Computed values

an O vacancy near the interface of amorphous HfO2 on amorphous In2O3, 0.7 Å into the amorphous HfO2 from interface 2, at a site bonded to 2 Hf + 2 In by HSE06 (remark: one site in one model; one charge is only metastable; a nearby site is lower; a lower state of another sort isn't counted; not converged with the cell's size; a lower structure may be missing; this method missed its lab check) -> (+2/0) charge transition level above the VBM of amorphous In$_{2}$O$_{3}$ 3.37 eV, CTL (+2/0) depth below the a-In$_{2}$O$_{3}$ CBM -1.34 eV, (+2/0) charge transition level above the VBM of amorphous HfO$_{2}$ 3.38 eV, CTL (+2/0) depth below the a-HfO$_{2}$ CBM 2.18 eV